Computed values

Task: estimate the PET-OMAD-S (machine-learned potential) result for PbCdSnS3 [P3m1] (remark: without LO-TO splitting).
Answer: highest optical phonon frequency at Γ 258 cm^-1